DFT results

| Crystal | Case | Method | Remark | Result |
|---|---|---|---|---|
| ion-pair production in the gas phase (e + W(CO)5(PH3) → PH3⁺ + W(CO)5⁻ + e) | - | r²SCAN-D4//ωB97X-D3(BJ) | not checked against measurements | thermochemical threshold Eth(0 K) 8.94 eV |
| gas-phase dissociative electron attachment e⁻ + NbMe2 → NbMe + CH3⁻ | - | PBE0-D3(BJ)//ωB97X-D3(BJ) | not checked against measurements | thermochemical threshold Eth(0 K) 2.80 eV |
| amorphous organosilicate dielectric (SiCOH) with a CH2 bridge fraction of 0.25 (model composition Si32C16O48H32) | one Cl2 molecule, static geometry at the minimum-energy site of one simulation cell, centre 2.84 Å from the closest atom of the guest-free glass, closest contact Cl···O = 2.66 Å | r²SCAN+rVV10 | the glass is a bond-switching model; for the intact gas, which may also react with the glass | sum of the net Bader charges of the molecule's atoms -0.04 e; bond length r of the molecule 1.997 angstrom; maximum host-atom displacement 0.29 angstrom; E_strain (glass) 0.04 eV |
| h-BN | Ir substituting for B | DFT-HSE06 | spin-orbit coupling matters here, and is left out; less sure for a partly filled d or f shell; the host's gap may be too narrow | trap level Et − Ev (2−/3−) 5.20 eV; trap depth Ec − Et (2−/3−) 0.31 eV |
| isolated system of one neutral beryllium atom and one neutral platinum atom | lowest electronic state found, head-on collision, vs. center-of-mass energy | scalar-relativistic PBE0 | not checked against measurements; lacks spin-orbit coupling, which matters here | r_min(E = 1 eV) 1.414 angstrom; r_min(E = 3 eV) 1.351 angstrom; r_min(E = 10 eV) 1.214 angstrom; r_min(E = 30 eV) 1.032 angstrom; r_min(E = 100 eV) 0.799 angstrom |
| C(CH2)CCHCHCH ring adsorbed on Al/Sc-terminated Al3Sc(111) | - | r²SCAN+rVV10//rev-vdW-DF2 | the same calculation in rev-vdW-DF2 missed its lab check | formation energy with CH4(g) and H2(g) as reference states 6.73 eV |
| α-cristobalite SiO2(101) surface with 4.9 single silanol groups per nm² | O atom (in H3O3Si; bonded to O and Si) of the adsorbed product of the step O-SiH3* + O3 → O-SiH2(OOOH)* (earlier: SiH3(NiPr2) binds at O-H and loses NiPr2 as HNiPr2), adsorbed at an areal density of 0.61/nm² | PBEsol ΔSCF on r²SCAN+rVV10 geometries | its lab check passed, but had no case like this; the product may have lower forms | EB(O 1s) (adsorbate-free surface E_vac = 0, calibrated to one experimental line) 538.81 eV; XPS chemical shift of O 1s from the substrate component 0.87 eV |
| gas-phase reaction CH3CH2I → C2H5 + I | - | PBE0-D3(BJ) | - | heat of reaction, ΔH, at 298 K 225.7 kJ mol⁻¹; entropy of reaction at 298 K and 1 bar 142 J/(mol K) |
| gas-phase reaction BMe2I → BMeI + Me | - | a collision-limit estimate on r²SCAN-D4//PBE0-D3(BJ) | not checked against measurements | upper limit of log10 k∞ (k∞ in s⁻¹) at 200 °C -25.6; upper limit of log10 k∞ (k∞ in s⁻¹) at 300 °C -17.8; upper limit of log10 k∞ (k∞ in s⁻¹) at 400 °C -12.4 |
| the gas-phase dissociative ionization e⁻ + ScCl2(NCO) → ScCl2 + NCO⁺ + 2 e⁻ | - | CCSD(T)//ωB97X-D3(BJ) | not checked against measurements | thermochemical threshold Eth(0 K) 17.29 eV |
| isolated system of one neutral iron atom and one neutral strontium atom | best candidate found for the electronic ground state | scalar-relativistic r²SCAN | - | E_HOMO at R = 0.25 Å -3.92 eV; E_HOMO at R = 0.3 Å -3.99 eV; E_HOMO at R = 0.35 Å -4.84 eV; E_HOMO at R = 0.4 Å -4.91 eV; E_HOMO at R = 0.45 Å -4.72 eV; E_HOMO at R = 0.5 Å -3.08 eV |
| interstitial H in amorphous Ga-Zn-O with an Ga/Zn atomic ratio of 2/1 | N = 168 atoms, sample 4 | HSE06 + transition-state theory with r²SCAN prefactors | a learned potential made the glass; the activation energy is too high, to judge by measurements | defect diffusivity at 100 °C in charge state +1, as log10(D in cm²/s) -19.6; defect diffusivity at 200 °C in charge state +1, as log10(D in cm²/s) -15.4; defect diffusivity at 300 °C in charge state +1, as log10(D in cm²/s) -12.8; defect diffusivity at 400 °C in charge state +1, as log10(D in cm²/s) -11.0 |